{"compound": "amorphous indium gallium zinc oxide with an atomic ratio of In:Ga:Zn = 1:2:1", "system": "In atom (with a share of the trapped electrons; neighbours O at 2.07, 2.14 and 2.18 Å; nearest metal In at 2.84 Å; 3.03 Å from the defect) at interstitial H (charge -1; as a hydroxyl; nearest metals Ga at 2.3 Å, Ga at 2.3 Å, Zn at 2.8 Å, Zn at 3.0 Å and In at 3.0 Å)", "method": "r2SCAN ΔSCF", "remark": "not checked against measurements; a learned potential made the glass; metals trap two of the electrons, and in HSE06 such forms are almost never as stable as charge +1; includes a lasting rearrangement of the glass; without the cell's charged background, about 0.2 eV higher per unit of positive charge", "In 3d BE shift vs. mean In BE of the defect-free film [eV]": -0.56}
{"compound": "amorphous In-Ga-Zn oxide (In:Ga:Zn = 5:1:3)", "system": "In atom (with a share of the trapped electrons; neighbours O at 2.16, 2.33, 2.41 and 2.51 Å; nearest metal In at 2.86 Å; 2.0 Å from the defect) at an O vacancy holding one H (charge -1; as H on metal; the missing O was bonded to 3 In and 1 Zn; nearest metals In at 2.0 Å, In at 2.0 Å, Zn at 2.3 Å, In at 2.5 Å and In at 3.7 Å)", "method": "r2SCAN ΔSCF", "remark": "not checked against measurements; a learned potential made the glass; it may ionize in a larger cell; metals trap two of the electrons, and in HSE06 such forms are almost never as stable as charge +1; without the cell's charged background, about 0.2 eV higher per unit of positive charge", "In 3d BE shift vs. mean In BE of the defect-free film [eV]": -0.37}
{"compound": "a-In-Ga-O (cation ratio In:Ga = 3:1)", "system": "In atom (neighbours O at 2.11, 2.16, 2.16, 2.20, 2.20 and 2.24 Å; nearest metal In at 3.17 Å; 2.71 Å from the defect) at interstitial H (charge +1; as a hydroxyl; nearest metals In at 2.5 Å, In at 2.7 Å, In at 2.9 Å, In at 3.0 Å and In at 3.1 Å)", "method": "HSE06 ΔSCF on r2SCAN geometries", "remark": "not checked against measurements; a learned potential made the glass; without the cell's charged background, about 0.2 eV higher per unit of positive charge", "In 3d BE shift vs. mean In BE of the defect-free film [eV]": 0.36}
{"compound": "HfO₂ on InGaZn₄O₇ (both amorphous)", "system": "In atom (bonded to 5 O at 2.11 to 2.20 Å; 5.0 Å from the defect's centre; 2.9 Å into the amorphous InGaZn4O7 from the interface) at an O vacancy with added 2 H (charge +4; 2.0 Å into the amorphous InGaZn4O7 from the interface) in a stack", "method": "HSE06 ΔSCF", "remark": "atoms' shifts narrowly missed their lab check; one small model of the interface; includes a wider rearrangement of the stack; the passivant doesn't stay bonded at the defect", "ΔEB(In 3d) relative to the same atom in the defect-free system [eV]": 0.91}
{"compound": "a-In-Zn-O (cation ratio In:Zn = 2:1)", "system": "In atom (with a share of the trapped electrons; neighbours O at 2.10, 2.12, 2.15 and 2.16 Å; nearest metal In at 2.80 Å; 2.28 Å from the defect) at an O vacancy (charge 0; the missing O was bonded to 3 In; nearest metals In at 1.7 Å, In at 2.3 Å, In at 2.5 Å, In at 3.0 Å and In at 3.2 Å)", "method": "HSE06 ΔSCF on r2SCAN geometries", "remark": "not checked against measurements; a learned potential made the glass; the structure isn't a minimum in HSE06", "In 3d BE shift vs. mean In BE of the defect-free film [eV]": -0.18}
{"compound": "amorphous indium gallium zinc oxide with an atomic ratio of In:Ga:Zn = 3:1:1", "system": "random atom, pristine structure", "method": "HSE06 ΔSCF on r2SCAN geometries", "remark": "not checked against measurements; a learned potential made the glass", "ΔEB(In 3d) relative to the In average in the defect-free film (mean of 16 sites) [eV]": 0.02, "In 3d core-level binding energy shift relative to the In average in the defect-free film (minimum over 16 sites) [eV]": -0.37, "In 3d BE shift vs. the defect-free film's In mean (highest of 16 sites) [eV]": 0.46, "1σ spread of the In 3d core-level binding-energy shift over 16 sites [eV]": 0.26, "mean shift in In 3d core-electron binding energy (ΔCEBE) across the 9 sites whose first coordination shell is 5 O, measured from the In average in the defect-free film [eV]": 0.15, "mean shift in In 3d core-electron binding energy (ΔCEBE) across the 7 sites whose first coordination shell is 6 O, measured from the In average in the defect-free film [eV]": -0.13}
{"compound": "Al₂O₃ on InGaZnO₄ (both amorphous)", "system": "In atom (bonded to 4 O at 2.07 to 2.25 Å; 2.3 Å from the defect's centre; 5.9 Å into the amorphous InGaZnO4 from the other interface) at an O vacancy (charge +2; 6.4 Å into the amorphous InGaZnO4 from the interface) in a stack", "method": "HSE06 ΔSCF", "remark": "atoms' shifts narrowly missed their lab check; one small model of the interface; includes a wider rearrangement of the stack; atoms move off their sites; the defect has rebonded away from its first site", "In 3d binding energy shift relative to the average inside the defect-free amorphous InGaZnO₄ [eV]": 0.92}
{"compound": "amorphous indium gallium zinc oxide with an atomic ratio of In:Ga:Zn = 2:3:1", "system": "In atom (with a share of the trapped electrons; neighbours O at 2.13, 2.14, 2.17 and 2.19 Å; nearest metal In at 2.72 Å; 1.77 Å from the defect) at an O vacancy (charge 0; the missing O was bonded to 3 In; nearest metals In at 1.8 Å, In at 2.0 Å, In at 2.5 Å, Zn at 3.4 Å and Ga at 3.5 Å)", "method": "LAK ΔSCF on r2SCAN geometries", "remark": "not checked against measurements; a learned potential made the glass", "In 3d BE shift vs. mean In BE of the defect-free film [eV]": -0.17}
{"compound": "a-In-Zn-O (cation ratio In:Zn = 1:2)", "system": "In atom (with a share of the trapped electrons; neighbours O at 2.09, 2.09, 2.10 and 2.20 Å; nearest metal In at 2.79 Å; 5.31 Å from the defect) at interstitial H (charge -1; as a hydroxyl; nearest metals Zn at 2.3 Å, Zn at 2.4 Å, In at 2.8 Å, Zn at 3.0 Å and In at 3.0 Å)", "method": "r2SCAN ΔSCF", "remark": "not checked against measurements; a learned potential made the glass; it may ionize in a larger cell; metals trap two of the electrons, and in HSE06 such forms are almost never as stable as charge +1; without the cell's charged background, about 0.2 eV higher per unit of positive charge", "In 3d BE shift vs. mean In BE of the defect-free film [eV]": -0.28}
{"compound": "amorphous indium gallium zinc oxide with an atomic ratio of In:Ga:Zn = 3:2:1", "system": "In atom (with a share of the trapped electrons; neighbours O at 2.10, 2.16 and 2.22 Å; nearest metal In at 2.90 Å; 1.87 Å from the defect) at an O vacancy (charge 0; the missing O was bonded to 3 In; nearest metals In at 1.9 Å, In at 1.9 Å, In at 2.5 Å, In at 3.0 Å and Ga at 3.4 Å)", "method": "LAK ΔSCF on r2SCAN geometries", "remark": "not checked against measurements; a learned potential made the glass", "In 3d BE shift vs. mean In BE of the defect-free film [eV]": -0.11}
{"compound": "amorphous indium gallium zinc oxide with an atomic ratio of In:Ga:Zn = 10:1:1", "system": "In atom (neighbours O at 2.02, 2.11, 2.12, 2.17 and 2.18 Å; nearest metal Zn at 2.92 Å), melt-quench model no. 5, without defects", "method": "HSE06 ΔSCF on r2SCAN geometries", "remark": "not checked against measurements; a learned potential made the glass", "In 3d BE shift vs. mean In BE of the defect-free film [eV]": -0.04}
{"compound": "amorphous indium gallium zinc oxide with an atomic ratio of In:Ga:Zn = 2:1:3", "system": "In atom (neighbours O at 2.09, 2.12, 2.17, 2.23, 2.26 and 2.35 Å; nearest metal In at 3.21 Å), melt-quench model no. 7, without defects", "method": "LAK ΔSCF on r2SCAN geometries", "remark": "not checked against measurements; a learned potential made the glass", "In 3d BE shift vs. mean In BE of the defect-free film [eV]": -0.29}